Formula	Symmetry	Case	Functional	Remark	Work function [eV]
Rh₂Si	Pnma	(0 1 2) surface plane, outer planes as cut: Rh/Rh/Si/Si at depths of 0.0/0.1/0.3/0.5 Å, axes: 5.5 × 3.9 × 7.4 Å	optB88-vdW//rev-vdW-DF2	not checked against measurements	4.9